DFT results

a-GaZnO (Ga:Zn = 1:2), Zn atom (bonded to 4 O at 1.84 to 2.32 Å), undefected host, quenched structure no. 3 / HSE06 on r2SCAN geometries (remark: such values missed their lab check; a learned potential made the glass; the sign means little, as η is near 1) / ⁶⁷Zn C_Q -39.0 MHz